Simulation summary

Within PET-OMat-S (machine-learned potential), Sr2TiRuO6 (space group P4/mmm) (under biaxial strain of -3% in the (001) plane) is found to have an energy relative to the unstrained cell of 23.45 meV/atom and a mean in-plane stress, positive in tension of -10.94 GPa.
HfZrN2 (space group P-6m2) was studied in MACE-MPA-0 (machine-learned potential), where its formation energy equals -1.75 eV/atom.
GaScNAs (space group P3m1) was studied in GGA-PBE, where its lowest optical phonon at the zone centre (negative if imaginary) equals 135.0 cm⁻¹.
Within PBE0@PBE, LaTaO4 (space group P-4m2) is found to have a theoretical smallest direct gap of 5.098 eV.